We ran r²SCAN on Ag3Au8In2 (space group Cmmm, no. 65) and found that its product of resistivity and electron mean free path along the least favourable axis is 15.2 ×10⁻¹⁶ Ω m². We ran r²SCAN on TiNiAs (space group Pnma) and found that its product of resistivity and electron mean free path along the least favourable axis is 30.0 ×10⁻¹⁶ Ω m². We ran r²SCAN on Au2GeBi (space group R3m, no. 160) and found that its product of resistivity and electron mean free path along the least favourable axis is 10.6 ×10⁻¹⁶ Ω m². When SrCa2Pt7B2 (space group R-3m, no. 166) is calculated with r²SCAN, the product of resistivity and electron mean free path along the least favourable axis is 40.0 ×10⁻¹⁶ Ω m². When Ca6Ag5Zn (space group Cmmm) is calculated with r²SCAN, the product of resistivity and electron mean free path along the least favourable axis is 11.2 ×10⁻¹⁶ Ω m². We ran r²SCAN on Zr2NiPd3Al2 (space group P3m1, no. 156) and found that its product of resistivity and electron mean free path along the least favourable axis is 16.7 ×10⁻¹⁶ Ω m². When Ba2AuZn3Ga4 (space group P-4m2, no. 115) is calculated with r²SCAN, the product of resistivity and electron mean free path along the least favourable axis is 26.1 ×10⁻¹⁶ Ω m². We ran r²SCAN on PrFe2Ge2 (space group I4/mmm) and found that its product of resistivity and electron mean free path along the least favourable axis is 19.1 ×10⁻¹⁶ Ω m² and its current spin polarization is 60 %. We ran r²SCAN on LaNi4In6 (space group I-42m, no. 121) and found that its product of resistivity and electron mean free path along the least favourable axis is 44.1 ×10⁻¹⁶ Ω m². When YNi5Al7 (space group Imm2, no. 44) is calculated with r²SCAN, the product of resistivity and electron mean free path along the least favourable axis is 37.9 ×10⁻¹⁶ Ω m². When SrAgSn4 (space group P21/m) is calculated with r²SCAN, the product of resistivity and electron mean free path along the least favourable axis is 19.4 ×10⁻¹⁶ Ω m². We ran r²SCAN on Ba3CaAg4 (space group P4/mmm) and found that its product of resistivity and electron mean free path along the least favourable axis is 17.7 ×10⁻¹⁶ Ω m².